{"compound": "MoAl4", "space_group": "#8", "system": "silver atom occupying a molybdenum lattice site (11-fold site), 1 in 6", "method": "HSE06", "substitution energy E_sub [eV]": 1.61}
{"compound": "Ba4Nb2O9", "space_group": "P63/m", "system": "Sn substituting for Nb, 1 in 4", "method": "PBEsol", "substitution energy E_sub [eV]": 6.48}
{"compound": "Hf3Cu4Si4", "space_group": "#12", "system": "indium atom occupying a silicon lattice site (3-fold site), 1 in 12", "method": "HSE06", "substitution energy E_sub [eV]": 1.60}
{"compound": "ZrNi4Ga", "space_group": "F-43m", "system": "Cd substituting for Ga, 1 in 4", "method": "LDA", "remark": "doubtful: it includes the strain energy of another functional's geometry", "substitution energy E_sub [eV]": 0.41}
{"compound": "Ca2ZrO4", "space_group": "#55", "system": "hydrogen atom occupying an oxygen lattice site (5-fold site), 1 in 16", "method": "SevenNet-l3i5 (machine-learned potential)", "substitution energy E_sub [eV]": 5.38}
{"compound": "Ca4InSb", "space_group": "#123", "system": "phosphorus atom occupying an antimony lattice site, 1 in 4", "method": "PBEsol", "substitution energy E_sub [eV]": 0.11}
{"compound": "Mg3Ag2Al7", "space_group": "#166", "system": "tin atom occupying an aluminum lattice site (7-fold site), 1 in 28", "method": "r2SCAN", "remark": "doubtful: the cells may differ in a second way, such as a distortion that only some of them made, so their differences needn't come from the stated change", "substitution energy E_sub [eV]": 0.49}
{"compound": "VMo7", "space_group": "R-3m", "system": "Hf substituting for V, 1 in 4", "method": "PET-OMat-S (machine-learned potential)", "substitution energy E_sub [eV]": 0.16}
{"compound": "Ta2W3S5Se5", "space_group": "#8", "system": "tellurium atom occupying a selenium lattice site (site 1 of 5), 1 in 15", "method": "MACE-MPA-0 (machine-learned potential)", "remark": "doubtful: it includes the strain energy of another functional's geometry", "substitution energy E_sub [eV]": 0.67}
{"compound": "RuPdGaAl", "space_group": "#47", "system": "mercury atom occupying a gallium lattice site, 1 in 8", "method": "HSE06", "substitution energy E_sub [eV]": 1.91}
{"compound": "cubic Pt3Al", "system": "beryllium atom occupying an aluminum lattice site, 1 in 8", "method": "PBEsol", "substitution energy E_sub [eV]": 1.80}
{"compound": "NiCu7Zn4", "space_group": "#2", "system": "platinum atom occupying a copper lattice site (next to 7 Cu, 2 Ni and 3 Zn), 1 in 14", "method": "HSE06", "remark": "doubtful: it includes the strain energy of another functional's geometry", "substitution energy E_sub [eV]": -0.84}
{"compound": "K2ZnSi2O6", "space_group": "#20", "system": "phosphorus atom occupying an oxygen lattice site (site 4 of 4), 1 in 24", "method": "HSE06", "substitution energy E_sub [eV]": 5.72}
{"compound": "Ta4CoP", "space_group": "P4/mcc", "system": "As substituting for P, 1 in 4", "method": "r2SCAN+rVV10", "substitution energy E_sub [eV]": 1.06}
{"compound": "Heusler TiCo2Ga", "system": "scandium atom occupying a titanium lattice site, 1 in 8", "method": "r2SCAN", "substitution energy E_sub [eV]": 0.62}
{"compound": "CdGeTeO6", "space_group": "#149", "system": "fluorine atom occupying an oxygen lattice site, 1 in 18", "method": "r2SCAN+D3(BJ)-ATM", "substitution energy E_sub [eV]": 0.25}
{"compound": "Ca2MgAu3Al4", "space_group": "#21", "system": "germanium atom occupying an aluminum lattice site (site 3 of 3), 1 in 12", "method": "BEEF-vdW", "remark": "doubtful: it includes the strain energy of another functional's geometry", "substitution energy E_sub [eV]": -0.31}
{"compound": "Te", "space_group": "P3121", "system": "Sn substituting for Te, 1 in 27", "method": "r2SCAN+D3(BJ)+SOC", "remark": "doubtful: it includes the strain energy of another functional's geometry", "substitution energy E_sub [eV]": -0.01}
{"compound": "In2Ga2NSb3", "space_group": "#5", "system": "sulfur atom occupying a nitrogen lattice site, 1 in 4", "method": "r2SCAN+SOC", "remark": "doubtful: it includes the strain energy of another functional's geometry", "substitution energy E_sub [eV]": -1.14}
{"compound": "Pb4SnS5", "space_group": "#12", "system": "phosphorus atom occupying a sulfur lattice site (next to 5 Pb and 1 Sn), 1 in 15", "method": "PET-MAD-S 1.6 (machine-learned potential)", "substitution energy E_sub [eV]": 1.39}
{"compound": "CaHf4S8", "space_group": "#166", "system": "chromium atom occupying a hafnium lattice site (site 1 of 2), 1 in 8", "method": "r2SCAN", "substitution energy E_sub [eV]": 2.02}
{"compound": "NaCd4As3", "space_group": "#166", "system": "aluminum atom occupying a cadmium lattice site (3-fold site), 1 in 16", "method": "r2SCAN+SOC", "remark": "doubtful: it includes the strain energy of another functional's geometry", "substitution energy E_sub [eV]": 0.12}
{"compound": "Nb2WS4Se2", "system": "phosphorus atom occupying a selenium lattice site in a sheet, 1 in 8", "method": "LDA", "remark": "doubtful: it includes the strain energy of another functional's geometry", "substitution energy E_sub [eV]": 1.62}
{"compound": "VIrAl2", "space_group": "Fm-3m", "system": "Pd substituting for Ir, 1 in 8", "method": "r2SCAN", "substitution energy E_sub [eV]": 0.51}